With PBEsol, we obtain for Au2InSn2 in P63/mmc a formation energy of -0.21 eV/atom. Calculations on TaW3Se8 in Pmm2 with LDA (remark: doubtful: it includes the strain energy of another functional's geometry) yield a formation energy of -0.65 eV/atom. Calculations on GaB2NSb2 in P3m1 with LDA+SOC (remark: doubtful: it includes the strain energy of another functional's geometry) yield a formation energy of 0.13 eV/atom. With TPSS, we obtain for Ba4N2BrI in R-3m (remark: doubtful: it includes the strain energy of another functional's geometry) a formation energy of -1.23 eV/atom. Calculations on C9H6FNO3S in P-1 with PBEsol+D3 yield a formation energy of -0.22 eV/atom. With PET-OMAD-S (machine-learned potential), we obtain for BaZnIn in P63/mmc a formation energy of -0.31 eV/atom. Calculations on SrTiSb2O8 in C2/c with r²SCAN yield a formation energy of -2.17 eV/atom. With RPA@r2SCAN, we obtain for PdNiInBi in P4mm a formation energy of -0.08 eV/atom. Calculations on Ca2Ir3As4 in P4mm with MACE-MPA-0 (machine-learned potential) yield a formation energy of -0.60 eV/atom. Calculations on SrCaAs4O8 in Cm with rev-vdW-DF2 yield a formation energy of -1.94 eV/atom. With PBEsol, we obtain for Y2Pd12BiSb in I4/mmm a formation energy of -0.58 eV/atom. With rSCAN, we obtain for FeIr2Ge in Fm-3m (remark: doubtful: it includes the strain energy of another functional's geometry) a formation energy of -0.05 eV/atom.